First-principles data

Zr2TiNbN4 (space group P3m1); vdW-DF3-opt2; volume 11 Å³/atom
HfTiVInC (space group Pmmm); SevenNet-0 (machine-learned potential); volume 16 Å³/atom
LuNbGe4 (space group Amm2); r²SCAN+SOC; volume 18 Å³/atom
Mo2Si3C5 (space group R3m), +2% biaxial strain parallel to (0001); r2SCAN; volume 12 Å³/atom
ZnSiS3 (space group R-3); PET-OMat-S+D3(BJ) (machine-learned potential); volume 18 Å³/atom
V2MoFe (space group Fm-3m); revTPSS; volume 13 Å³/atom
ordered Mg0.2Hg0.8S (space group I-4m2); HISS; volume 25 Å³/atom
BaAg2Te2 (space group I4/mmm); HSE06; volume 29 Å³/atom
K2H2S (space group C2/c); HSE06; volume 21 Å³/atom
Ra2YMoO6 (space group Fm-3m), +0.75% biaxial strain parallel to (001); GAM; volume 16 Å³/atom
Ag2AuTlTiO4 (space group P-42m); r2SCAN; volume 20 Å³/atom
AuPd2In (space group I4/mmm); PBEsol; volume 16 Å³/atom
AlInSbBi (space group Pmm2); PBEsol; volume 33 Å³/atom
AlS (space group P6_3/mmc), P = 3 GPa; PET-OMAD-S+D3(BJ) (machine-learned potential); volume 19 Å³/atom
Rb3AuI2 (space group Immm); vdW-DF2; volume 49 Å³/atom
Rb2NaTcO4 (space group I-4); r²SCAN-L; volume 18 Å³/atom
AuAg3 (space group I4/mmm); r2SCAN; volume 17 Å³/atom
CTe2 (space group Pa-3), P = 6 GPa; rVV10; volume 27 Å³/atom
ordered Hf0.5Zr0.5B2 (space group Pmmm); PBEsol; volume 10 Å³/atom
HfTiZn2 (space group P4mm); r2SCAN; volume 17 Å³/atom
BaSrS2O8 (space group R-3); PET-MAD-S 1.6+D3(BJ) (machine-learned potential); volume 14 Å³/atom
Mo6Sn2O (space group P-3m1); PBEsol; volume 15 Å³/atom
Cu2HgSiSe4 (space group I-42m); r²SCAN+D3(BJ); volume 22 Å³/atom
BaCu2P2 (space group I4/mmm); PBEsol; volume 18 Å³/atom